Calculated properties

Crystal, Space group, System, Functional, Remark, Result
Zn2SSe, I-42d, -, MACE-MPA-0 (machine-learned potential), -, isotropic shear modulus μ (Hill approximation) 28.77 GPa; isotropic Young's modulus in the Voigt–Reuss–Hill (VRH) scheme 74.89 GPa; stiffness matrix element C11 85.00 GPa; stiffness matrix element C12 51.58 GPa; stiffness matrix element C13 51.87 GPa; stiffness matrix element C33 85.99 GPa
Rb4Al5In, Imm2, -, PBEsol, -, formation enthalpy 0.04 eV/atom
chalcopyrite zinc silicon arsenide, -, "Pb at the Zn position, 1 in 10", LDA, doubtful: it includes the strain energy of another functional's geometry, substitutional energy 2.17 eV
ordered Ba₀.₅Ca₀.₅As, "P-6m2, no. 187", "Ge at the As position, 1 in 16", MACE-MPA-0 (machine-learned potential), -, substitutional energy 1.18 eV
La8Ge3AsTe4, R-3m, "neutral Te vacancy (site 1 of 2), 32-atom cell", LDA, -, average DOS within approximately ±0.4 eV of the Fermi level 0.396 states/eV per atom
ZrIr₂, "I4₁/amd, no. 141", "(001) facet, 6.2 Å film", r2SCAN, -, average DOS within approximately ±0.2 eV of the Fermi level 1.034 states/eV per atom
Mg₄Pt₅Al, "P4/mmm, no. 123", "In at the Al position, 1 in 4", r²SCAN+SOC, -, average DOS within approximately ±0.4 eV of the Fermi level 0.241 states/eV per atom
Zr₂Ir₃PtSi₄, "P-4m2, no. 115", "neutral Zr-on-Ir antisite (4-fold site), 40-atom cell", r2SCAN, -, average DOS within approximately ±0.4 eV of the Fermi level 0.336 states/eV per atom